Simulation summary

Task: estimate the BLYP result for InZnGa6 (P4/mmm, tetragonal).
Answer: density of states within about 0.2 eV of the Fermi level 0.364 states/eV per atom

Q: What does LDA give for In3AlAs3Bi (R3m)?
A: The density of states within about 0.2 eV of the Fermi level is 0.084 states/eV per atom.

Task: estimate the LDA result for Ti6PtIn (Pm-3).
Answer: density of states within about 0.2 eV of the Fermi level 1.261 states/eV per atom

Task: estimate the LDA result for tungsten digermanide (I4/mmm, tetragonal) ((001)-plane biaxial strain: -1%).
Answer: density of states within about 0.2 eV of the Fermi level 0.292 states/eV per atom, mean Fermi velocity 4.841 10⁵ m/s, energy relative to the unstrained cell 4.390 meV/atom and mean in-plane stress, positive in tension -4.676 GPa

Q: What does MS-PBEl give for CrIrTe (Cmcm, orthorhombic) (+2.4% shear deformation between [010] and [001])?
A: The density of states within about 0.2 eV of the Fermi level is 0.353 states/eV per atom.

Q: What does r2SCAN give for Pt3CuAl2 (P3m1) (+1.2% biaxial strain in the (0001) plane)?
A: The density of states within about 0.2 eV of the Fermi level is 0.457 states/eV per atom, the energy relative to the unstrained cell is 3.436 meV/atom and the mean in-plane stress, positive in tension is 3.056 GPa.

Task: estimate the TASK result for RuRh2Ag (P3m1, trigonal) (fixed RuCo2Ag cell).
Answer: density of states within about 0.2 eV of the Fermi level 1.119 states/eV per atom and mean Fermi velocity 3.645 10⁵ m/s

Q: What does HSE06+D3(BJ) give for HfPtSe2Te2 (Pm)?
A: The density of states within about 0.2 eV of the Fermi level is 0.067 states/eV per atom.

Q: What does HISS give for CdY2Ag (P4/mmm) (-2.4% biaxial strain in the (001) plane)?
A: The density of states within about 0.2 eV of the Fermi level is 0.646 states/eV per atom, the mean Fermi velocity is 4.992 10⁵ m/s, the energy relative to the unstrained cell is 9.378 meV/atom and the mean in-plane stress, positive in tension is -1.715 GPa.

Q: What does r2SCAN give for Zr3AuZn2 (P4/mmm, tetragonal)?
A: The density of states within about 0.2 eV of the Fermi level is 0.683 states/eV per atom, the Drude plasma energy (mean over directions) is 3.280 eV, the Drude plasma energy (in the basal plane) is 3.531 eV, the Drude plasma energy (along c) is 2.709 eV, the resistivity times mean free path, ρλ (mean over directions) is 17.26 10⁻¹⁶ Ω m² and the resistivity times mean free path, ρλ (in the basal plane) is 15.21 10⁻¹⁶ Ω m².

Q: What does r2SCAN give for FeIrCu2 (P4mm, tetragonal) (remark: not the ground state)?
A: The density of states within about 0.2 eV of the Fermi level is 0.806 states/eV per atom, the mean Fermi velocity is 3.811 10⁵ m/s, the spin polarisation near the Fermi level is -5.37 % and the largest spin moment on one atom is 3.054 μB.

Task: estimate the r2SCAN+SOC result for TiNb2RuN2 (Imm2, orthorhombic).
Answer: density of states within about 0.2 eV of the Fermi level 0.460 states/eV per atom

Task: estimate the SCAN result for Ta3TiC2Sn2 (P3m1).
Answer: density of states within about 0.2 eV of the Fermi level 0.426 states/eV per atom

Task: estimate the TASK result for Ga2BAlN3Sb (Pm, monoclinic) (fixed Ga2BAlN3As cell).
Answer: density of states within about 0.2 eV of the Fermi level 0.035 states/eV per atom

Task: estimate the PBEsol result for SrRhSn (P4/nmm, tetragonal) (uniaxial [110] strain of +1%).
Answer: density of states within about 0.2 eV of the Fermi level 0.787 states/eV per atom, energy relative to the unstrained cell 0.852 meV/atom and uniaxial stress, positive in tension 0.789 GPa

Task: estimate the optB88-vdW result for Ba2As (I4/mmm, tetragonal) ((100) biaxial strain, ε∥ = +3%, ε⊥ = 0).
Answer: density of states within about 0.2 eV of the Fermi level 0.627 states/eV per atom

Q: What does rMS-RPBEl give for CoNiW2Sb4 (P-3m1)?
A: The density of states within about 0.2 eV of the Fermi level is 0.451 states/eV per atom.

Q: What does optB88-vdW give for HfTa2N (P4/nmm)?
A: The density of states within about 0.2 eV of the Fermi level is 0.681 states/eV per atom.

Q: What does OFR2 give for Zr2Ir (I4/mcm) (+3% shear strain between [100] and [001])?
A: The density of states within about 0.2 eV of the Fermi level is 1.129 states/eV per atom, the energy relative to the unstrained cell is 2.059 meV/atom and the shear stress is 1.093 GPa.

Task: estimate the PBEsol result for Zr2CoSi2 (C2/m) (+1.6% uniaxial strain along [010]).
Answer: density of states within about 0.2 eV of the Fermi level 0.697 states/eV per atom, energy relative to the unstrained cell 2.173 meV/atom and uniaxial stress, positive in tension 2.944 GPa

Q: What does BEEF-vdW give for MoPtS2Se2 (P-6m2, hexagonal) (remark: doubtful: it relaxed to a cell whose proportions differ from the given one's by over 8%)?
A: The density of states within about 0.2 eV of the Fermi level is 0.458 states/eV per atom.

Task: estimate the LDA result for ScNbMoGa (P4mm) (+1% biaxial strain in the (110) plane).
Answer: density of states within about 0.2 eV of the Fermi level 0.684 states/eV per atom, mean Fermi velocity 3.127 10⁵ m/s, energy relative to the unstrained cell 2.066 meV/atom and mean in-plane stress, positive in tension 2.074 GPa

Task: estimate the WC result for Ru3Al5 (P4mm).
Answer: density of states within about 0.2 eV of the Fermi level 0.599 states/eV per atom

Q: What does HSE06 give for CaZrPt2Sn (I-4m2, tetragonal)?
A: The density of states within about 0.2 eV of the Fermi level is 0.496 states/eV per atom.